DFT results

We ran r2SCAN meta-GGA on IrCo3Ti4 (space group R-3m, #166) and found that its unscreened Drude plasma frequency ħω_p is 3.49 eV, its first (lowest) plasmon energy is 15.40 eV, its solar absorptance of an opaque sample is 48 %, its visible light transmission (VLT) through a 10 nm film is 19 %, its width of the photon-energy range with hyperbolic dispersion is 0.00 eV and its mean ε2 over 800–2500 nm (interband only, no Drude term) is 21.
When orthorhombic CaGeO3 perovskite is calculated with GW (G₀W₀@r2SCAN), the calculated lowest direct bandgap is 4.60 eV, the quasi-particle pole strength at the valence band top is 0.78, the quasiparticle weight at the conduction band minimum is 0.82, the calculated band gap in the presence of spin-orbit coupling is 4.53 eV and the calculated minimum direct band gap with spin-orbit coupling is 4.60 eV.
We ran r2SCAN meta-GGA on PtRh6Ni2 (space group C2/m, #12) and found that its mean atomic volume is 13.3 Å³/atom.
When HfNb3C2As2 (space group P3m1) is calculated with r2SCAN meta-GGA, the unscreened Drude plasma frequency ħω_p is 3.92 eV, the minimum unscreened plasma energy over polarizations is 3.86 eV, the first (lowest) plasmon energy is 21.48 eV, the −ε1/ε2 at 633 nm is 0.01, the solar absorptance of an opaque sample is 45 % and the visible light transmission (VLT) through a 10 nm film is 25 %.